r2SCAN+rVV10 run on lithium strontium lead chloride Li2SrPbCl6 (R3) finished: conduction-band effective mass = 0.83 m_0
DFT-r2SCAN run on cerium plutonium sulfide Ce2PuS6 (Immm) finished: nearest-neighbour bond length d(Pu–S) = 2.80 angstrom, nearest-neighbour bond length d(Ce–S) = 2.84 angstrom
r2SCAN+rVV10 run on AmAt3 (R-3) finished: magnetic moment on the americium atom = 6.24 Bohr magnetons, magnetic moment on the astatine atom = -0.13 Bohr magnetons
DFT-r2SCAN run on intermetallic SrNiIn6 (P4/mmm) finished: interband contribution to ε2 at 3 eV = 15, interband contribution to ε2 at 5 eV = 4.0
DFT-r2SCAN run on intermetallic Li2AgIn8 (P4/mmm) finished: resistivity–mean free path product along the worst axis = 13.0 ×10⁻¹⁶ Ω m²
DFT-r2SCAN run on intermetallic ScAg2Zn6 (Immm) finished: C_abs/V of a small sphere in water (400–700 nm) = 15 μm²/μm³, C_abs/V of a small sphere in water (700–1350 nm) = 3.7 μm²/μm³
DFT-r2SCAN run on niobium ruthenium germanide Nb3Ru4Ge (R-3m) finished: C_abs/V of a small sphere in water (400–700 nm) = 7.3 μm²/μm³, C_abs/V of a small sphere in water (700–1350 nm) = 3.2 μm²/μm³
DFT-r2SCAN run on intermetallic La5Pd2Ga (I4/mcm) finished: formation energy = -0.6 eV atom⁻¹